Simulation summary

## monoclinic IrSiTe(001) surface [No. 14], top layer Te, then Si
r²SCAN results
outward displacement of the outermost Te atoms relative to the slab centre: 0.08 angstrom

## tetragonal MoN2Ti(100) surface [No. 123], top layer half a plane of MoN, then TiN
r²SCAN results
outward displacement of the outermost Mo atoms relative to the slab centre: -0.42 angstrom
outward displacement of the outermost N atoms relative to the slab centre: -0.19 angstrom

## cubic AuErNi4(110) surface [No. 216], top layer half a plane of Ni, then ErNi2Au
r²SCAN results
outward displacement of the outermost Ni atoms relative to the slab centre: -0.19 angstrom

## cordierite (Al4Mg2O18Si5), (111) facet, top layer half a plane of O, then MgO
r²SCAN results
outward displacement of the outermost O atoms relative to the slab centre: -0.05 angstrom